DFT results

Within DFT-PBEsol, ScFeIrRh (space group #216) is found to have a unit cell dimension a of 6.156 Å, a volumetric mass density of 11.27 g/cm³, a mean NN distance of 2.665 Å and a smallest interatomic separation of 2.665 Å.
Ni3AgCu2Sn2 (space group #115) was studied in DFT-r2SCAN, where its unit cell dimension a equals 3.913 Å and its unit-cell edge length c equals 7.292 Å.
Within DFT-r2SCAN, substitutional antimony on the sulfur site (Sb_S) (next to 3 Cd and 1 Mg) in Mg2Cd3HgS6 (space group #8) (substitution level 1/18) is found to have a unit cell dimension a of 15.35 Å, a unit-cell parameter b of 4.148 Å, a unit-cell edge length c of 9.812 Å, an avg. dopant–NN distance (4 neighbors) of 2.756 Å and a per-atom volume change ΔV/V_0 of 1.814 %.
Substitutional cobalt on the iridium site (Co_Ir) in IrNi6Cu (space group #123) (substitution level 1/4) was studied in DFT-r2SCAN, where its unit cell dimension a equals 3.546 Å, its unit-cell edge length c equals 7.036 Å, its avg. dopant–NN distance (12 neighbors) equals 2.484 Å and its per-atom volume change ΔV/V_0 equals -1.110 %.
Within DFT-r2SCAN, substitutional zinc on the cobalt site (Zn_Co) (site 4 of 4) in Co8Ge5Si3 (space group #146) (substitution level 1/16) is found to have a unit cell dimension a of 6.387 Å, a unit-cell edge length c of 15.81 Å, an avg. dopant–NN distance (13 neighbors) of 2.613 Å and a per-atom volume change ΔV/V_0 of 1.740 %.
Within DFT-r2SCAN, substitutional lead on the indium site (Pb_In) (site 2 of 4) in HgIn4As4Se (space group #160) (Pb doping level: 3.57%) is found to have a unit cell dimension a of 4.339 Å, a unit-cell edge length c of 53.21 Å, an avg. dopant–NN distance (4 neighbors) of 2.758 Å and a per-atom volume change ΔV/V_0 of 0.704 %.
Within r2SCAN+D3(BJ), HfZrVS6 (space group #8) is found to have a unit cell dimension a of 13.08 Å, a unit-cell parameter b of 3.590 Å, a unit-cell edge length c of 8.399 Å, a volumetric mass density of 4.487 g/cm³, a mean NN distance of 2.439 Å and a lattice angle β of the conventional cell of 105.7 degrees.
Substitutional nickel on the platinum site (Ni_Pt) in MgPt2Zn2Ga2 (space group #166) (substitution level 1/8) was studied in DFT-r2SCAN, where its unit cell dimension a equals 4.305 Å, its unit-cell edge length c equals 20.48 Å, its avg. dopant–NN distance (11 neighbors) equals 2.657 Å and its per-atom volume change ΔV/V_0 equals -1.445 %.